Within r²SCAN + spin-orbit coupling, YAuSnTe3 (Pnma) is found to have a magnitude of the valence-band spin splitting of 0.00 meV, a linear-in-k valence-band spin-splitting parameter of 0.00 eV Å, a spin splitting of the conduction band of 0.00 meV and a spin-splitting strength α in the conduction band of 0.00 eV Å. Within r²SCAN + spin-orbit coupling, monoclinic ZrGe$_{2}$O$_{6}$ (C2/c, No. 15) is found to have a magnitude of the valence-band spin splitting of 0.00 meV, a linear-in-k valence-band spin-splitting parameter of 0.00 eV Å, a spin splitting of the conduction band of 0.00 meV and a spin-splitting strength α in the conduction band of 0.00 eV Å.